DFT results

ordered Cd₀.₅Hg₀.₅S₀.₅Se₀.₅ in #156 by PBE (remark: doubtful) -> isotropic shear modulus μ (Hill approximation) 14.17 GPa, E_VRH 38.61 GPa, elastic stiffness c11 66.70 GPa, elastic stiffness c12 40.85 GPa, elastic stiffness c13 32.23 GPa, elastic stiffness c33 78.27 GPa
defect chalcopyrite Ga₂S₄Zn in #82, Pb_Ga (site 1 of 2), sublattice concentration 1/10 by PBEsol -> cell spin magnetic moment 1 μ_B, largest atomic spin magnetic moment 0.116 μ_B
Ag₂As₂Ba in #139, (100) surface, 6.7 Å thick film by PBEsol -> E_vac − EF 3.63 eV
NbMoW2S3Se5 in Pm by LDA -> mean atomic volume 19.1 Å3/atom